Q: What does DFT-LDA give for Mg5Zn3 (P63/mcm)?
A: The DOS within ~0.4 eV of E_F is 0.356 states/eV per atom.

Task: estimate the r²SCAN result for B2AlIn5Sb4As4 (Imm2).
Answer: average distance from In to its 4 nearest neighbors 2.721 Å

Task: estimate the DD-r2SCANH result for hexagonal sodium diselenide (#194).
Answer: theoretical maximum gap around the Fermi energy 2.032 eV and theoretical gap between the highest occupied and lowest unoccupied levels 2.032 eV

Q: What does r2SCAN+D3(BJ)-ATM give for the (010) face of monoclinic Sr2ZnNBi (#11) (6.3-Å-thick slab)?
A: The surface formation energy is 0.90 J/m2.